Computed values

## CO2 in P4_2/mnm, at 4 gigapascals
MACE-MPA-0 (machine-learned potential) results
enthalpy difference with respect to the P41212 structure: 972.8 meV atom⁻¹